Computed values

* HfSiO4 [I41/amd], Ti on Hf's site next to a vacancy of O, charge +2, atom: Hf with 7 O at 2.06 to 2.35 Å, 2.4 Å from the defect: r²SCAN ΔSCF (remark: such values missed their lab check, which had only other elements; the frozen core may make Hf's shifts 10 to 20% too large) core-level Hf 4f binding-energy shift (relative to the perfect crystal) 0.74 eV, initial-state part of the Hf 4f shift (relative to the perfect crystal) 0.71 eV, final-state (screening) part of the Hf 4f shift (relative to the perfect crystal) 0.03 eV
* o-phase Hf0.5Zr0.5O2(100) on an amorphous SiO2 layer, Hf atom (bonded to 7 O at 2.03 to 2.57 Å; 3.7 Å from the defect's centre; 1.0 Å into the orthorhombic Hf0.5Zr0.5O2 from the interface) at an O vacancy with added 2 H (charge +4; 0.7 Å into the amorphous SiO2 from the interface) in a stack: HSE06 ΔSCF (remark: atoms' shifts narrowly missed their lab check; one small model of the interface; the alloy is an ordered stand-in; the passivant doesn't stay bonded at the defect; the frozen core made Hf's shifts 21% too large in test molecules) core-level Hf 4f binding-energy shift (relative to the mean line inside the orthorhombic Hf0.5Zr0.5O2 without the defect) 1.74 eV